{"formula": "the reaction Si(CH3)2(OC(CH3)(CHC(CH3)(O)))* → acac* + Si(CH3)2* on Mo(110)", "case": "acac: acetylacetonate", "xc": "rev-vdW-DF2", "remark": "this method missed its lab check", "forward barrier Ea,fwd, referenced to the adsorbed reactant [eV]": 0.10}
{"formula": "reaction Ni(EtCp)* → Ni* + (EtCp)* on Ni-terminated δ-Ni2Si(100) (axes b < a < c)", "xc": "RPBE//rev-vdW-DF2", "forward barrier Ea,fwd, referenced to the adsorbed reactant [eV]": 0.75}
{"formula": "cyclo[C(CHCH)CCHCHCHCH]* → cyclo[C(CCH)CCHCHCHCH]* + H* on Ru(10-15)", "xc": "r2SCAN+rVV10//rev-vdW-DF2", "remark": "the same calculation in rev-vdW-DF2 missed its lab check", "forward barrier Ea,fwd, referenced to the adsorbed reactant [eV]": 0.25}
{"formula": "reaction Cu(CF3C(O)CC(CF3)O)(vtms)* → Cu(vtms)* + CF3C(O)CC(CF3)O* on Al-terminated θ-CuAl2(001)", "case": "vtms: vinyltrimethylsilane, SiC5H12", "xc": "rev-vdW-DF2", "remark": "this method missed its lab check", "forward barrier Ea,fwd, referenced to the adsorbed reactant [eV]": 0.88}